First-principles data

Calculations on an O atom (neighbours Ga at 1.85 Å (which has 5 O), In at 2.08 Å (4 O), In at 2.10 Å (6 O); 3.79 Å from the defect) at an O vacancy (charge 0; the missing O was bonded to 3 In and 1 Ga; nearest metals In at 1.9 Å, In at 2.0 Å, In at 2.5 Å, Ga at 2.5 Å and Ga at 2.9 Å) in glassy InGaZnO4 with r2SCAN ΔSCF (remark: not checked against measurements; a learned potential made the glass) yield an EB(O 1s) − ⟨EB(O 1s, defect-free film)⟩ of -0.24 eV.
Calculations on an O atom (in HO2; bonded to O, and to Ti of the surface) of reacted O2 (turned into HO2 (with H from the slab, on Ti)) on TiN(111) slab capped by a complete O plane in place of the next N plane, with one O–H bond per three capping O atoms (adsorbate coverage of 1.08 per nm²) with RPBE ΔSCF on r2SCAN+rVV10 geometries (remark: not checked against measurements; an idealized termination; other products may be lower) yield an oxygen 1s core-electron binding energy shift (ΔCEBE) from O bonded to 2 H in gaseous H2O, after addition of the work function of the surface without adsorbate of -4.93 eV.
With HSE06 ΔSCF, we obtain for an O atom (bonded to 2 Zn at 1.87 to 1.96 Å and 1 In at 2.07 Å; 1.7 Å from the defect's centre; at the interface) at interstitial H (charge +1; 1.7 Å into the amorphous HfO2 from the interface) in a stack of a-HfO2/a-InGaZnO4 stack (remark: atoms' shifts narrowly missed their lab check; one small model of the interface) an O 1s XPS peak shift toward higher binding energy from the average position inside the amorphous InGaZnO4 before the defect is introduced of -0.44 eV.
With HSE06 ΔSCF on r2SCAN+rVV10 geometries, we obtain for an O atom (in C2H6AlO3; bonded to O and C; accepting an H bond from O) of the adsorbed product of the step O-AlMe2* + O3 → O-AlMe(CH2-OOOH)* (earlier: AlMe3 monomer binds at O-H and loses Me as CH4) on silanol-terminated SiO2 (α-cristobalite, (101) face) with 4.9 single ≡Si–OH sites per nm² (adsorbate coverage of 0.61 per nm²) (remark: not checked against measurements; the product may have lower forms) an O 1s binding energy shift relative to O bonded to O in gas-phase O3 of -2.49 eV.
Calculations on an O atom (bonded to 2 Si at 1.63 to 1.65 Å with an angle of 133°; 3.0 Å from the defect's centre; 1.4 Å into the amorphous SiO2 from the interface) at a Si dangling bond (backed by three Si, a centre of the Pb family) with P in place of the Si (charge 0; 0.8 Å into the Si from the interface) in a stack of structural model 3 of SiO2 on (001)-oriented Si with PBEsol ΔSCF on HSE06 geometries (remark: atoms' shifts narrowly missed their lab check; one small model of the interface) yield a defect-induced shift in the O 1s binding energy of the same atom of 0.04 eV, a ΔEB^initial(O 1s) vs. the same atom without the defect of 0.04 eV and a final-state component of the O 1s CLS vs. the same atom in the defect-free cell of 0.00 eV.
With r2SCAN ΔSCF on r2SCAN+rVV10 geometries, we obtain for an O atom (bonded to H and C, and to Zr of the surface; donating an H bond to O) of intact adsorbed HCOOH on hydroxylated (-111) surface of monoclinic ZrO2 with 4.5 bridging OH groups per nm² (adsorbate coverage of 0.75 per nm²) (remark: not checked against measurements; at best metastable, as a reacted form is lower; a bond of the surface opens) an O 1s BE shift (ref. O bound to H and C in HCOOH gas) of -3.46 eV, an initial-state part of the O 1s shift (relative to O bonded to H and C in gaseous HCOOH) of -1.34 eV and a final-state (screening) part of the O 1s shift (relative to O bonded to H and C in gaseous HCOOH) of -2.12 eV.
Calculations on an O atom (in C9H10O2Ru; bonded to C) of reacted RuCpEt(CO)2 (inserted into a surface Si-N bond) on NH2/NH-terminated a-Si3N4 (4.3 NH2 nm⁻², 4.3 NH nm⁻²) (adsorbate coverage of 0.86 per nm²) with HSE06 ΔSCF on r2SCAN+rVV10 geometries (remark: not checked against measurements; one small patch, and a learned potential made the glass; the surface is metastable, as it has a lower form; other products may be lower) yield a core-level O 1s binding-energy shift (relative to O bonded to C in gaseous RuCpEt(CO)2) of -2.56 eV.
Calculations on an O atom (neighbours Zn at 1.99 Å (which has 4 O), In at 2.13 Å (5 O), In at 2.15 Å (5 O), In at 2.19 Å (5 O); 2.43 Å from the defect) at an O vacancy holding one H (charge +1; as H on metal; the missing O was bonded to 3 In and 1 Zn; nearest metals In at 2.0 Å, In at 2.4 Å, In at 2.5 Å, Zn at 2.9 Å and In at 3.4 Å) in a-InGaZnO (In:Ga:Zn = 5:1:3) with HSE06 ΔSCF on r2SCAN geometries (remark: not checked against measurements; a learned potential made the glass; the structure isn't a minimum in HSE06; without the cell's charged background, about 0.2 eV higher per unit of positive charge) yield an EB(O 1s) − ⟨EB(O 1s, defect-free film)⟩ of 0.20 eV.
Calculations on an O atom (bonded to 3 Hf at 2.00 to 2.19 Å; 4.4 Å into the amorphous Hf0.5Zr0.5O2 from the interface) in a stack of a-Hf0.5Zr0.5O2/a-SiO2 stack with HSE06 ΔSCF (remark: atoms' shifts narrowly missed their lab check; one small model of the interface) yield an O 1s binding energy shift relative to the average inside the amorphous Hf0.5Zr0.5O2 of -0.41 eV.
Calculations on an O atom (in O2; bonded to O, and to 2 Hf of the surface; O-O 1.40 Å, O-surface Hf 2.19 to 2.30 Å) of reacted O3 (split into O2 (on Hf) and O (on Hf and O)) on bare monoclinic HfO2(001) (coverage 0.95 per nm²) with HSE06 ΔSCF on r2SCAN+rVV10 geometries (remark: not checked against measurements; the surface is metastable, as it has a lower form; other products may be lower; less sure, as electrons probably drifted into a level that the hole pulls down) yield an O 1s binding energy shift relative to O bonded to O in gas-phase O3 of -3.41 eV.
With HSE06 ΔSCF on r2SCAN geometries, we obtain for interstitial C in β-Ga2O3 in C2/m (charge 0, on the O site with 3 Ga at 1.84 to 1.94 Å, atom: O with 1 C at 1.26 Å and 1 Ga at 1.92 Å, 1.3 Å from the defect) (remark: such values missed their lab check) an O 1s XPS chemical shift vs. the equivalent site in the defect-free crystal of 1.65 eV and a ΔEB(O 1s) relative to the perfect-crystal O site average of 1.42 eV.
Calculations on an O atom (neighbours In at 2.08 Å (which has 5 O), Zn at 2.12 Å (5 O), Zn at 2.15 Å (4 O), In at 2.21 Å (5 O); 2.87 Å from the defect) at an O vacancy (charge +2; the missing O was bonded to 2 In and 2 Zn; nearest metals In at 1.6 Å, Zn at 2.8 Å, In at 2.8 Å, Zn at 3.2 Å and Zn at 3.2 Å) in amorphous In-Zn oxide (In:Zn = 1:3) with HSE06 ΔSCF on r2SCAN geometries (remark: not checked against measurements; a learned potential made the glass; includes a lasting rearrangement of the glass; without the cell's charged background, about 0.2 eV higher per unit of positive charge) yield an EB(O 1s) − ⟨EB(O 1s, defect-free film)⟩ of 0.30 eV.
With RPBE ΔSCF on r2SCAN+rVV10 geometries, we obtain for an O atom (in OH; bonded to H, and to Si of the surface; accepting an H bond from O) of reacted H2O2 (split into 2 × OH (on Si)) on pristine (010) facet of Pnma NiSi (smallest lattice constant b) (adsorbate coverage of 0.89 per nm²) (remark: not checked against measurements; the thin slab distorts; the surface is metastable, as it has a lower form; other products may be lower) an O 1s BE shift from O bonded to H and O in H2O2 vapor, with the adsorbate-free surface's WF added of -4.32 eV.
Calculations on an O atom (bonded to 3 Hf at 2.00 to 2.08 Å; 3.1 Å from the defect's centre; 4.4 Å into the monoclinic HfO2(010) from the electrode's outer plane) at interstitial O (1.7 Å into the monoclinic HfO2(010) from the electrode's outer plane) in a stack of monoclinic HfO2(010) between TiN(001) electrodes with 3.7 more O per nm² with LAK ΔSCF on r2SCAN geometries (remark: atoms' shifts narrowly missed their lab check; one small model of the interface; includes a wider rearrangement of the stack) yield a defect-induced shift in the O 1s binding energy of the same atom of 0.28 eV.
Calculations on an O atom (bonded to 3 Hf at 2.06 to 2.11 Å; 1.5 Å into the amorphous HfO2 from the interface) in a stack of amorphous HfO2 on single-layer WS2 with HSE06 ΔSCF on HSE06+D3(BJ) geometries (remark: atoms' shifts narrowly missed their lab check; one small model of the interface) yield an O 1s binding energy shift relative to the average inside the amorphous HfO2 of -0.15 eV.